Compound & Case & Theory & Remark & Isotropic ¹¹⁵In hyperfine coupling [MHz] & Principal ¹¹⁵In hyperfine value (smallest in size) [MHz] & Principal ¹¹⁵In hyperfine value (middle in size) [MHz] & Principal ¹¹⁵In hyperfine value (largest in size) [MHz] \\
\hline
low-density amorphous InGaZnO$_{4}$ (5.24 g/cm³) & In atom (neighbours O at 2.14, 2.15, 2.20, 2.20, 2.35 and 2.59 Å; nearest metal Ga at 3.00 Å; 5.25 Å from the defect) at an O vacancy (charge +1; the missing O was bonded to 2 Ga and 1 Zn; nearest metals Ga at 1.7 Å, Ga at 1.8 Å, Zn at 3.3 Å, Ga at 3.9 Å and In at 3.9 Å) & LAK on r2SCAN geometries & not checked against measurements; a learned potential made the glass; the isotropic part lacks core polarization; this form is never the stable one in HSE06 & 32.9 & 31.3 & 31.5 & 36.0 \\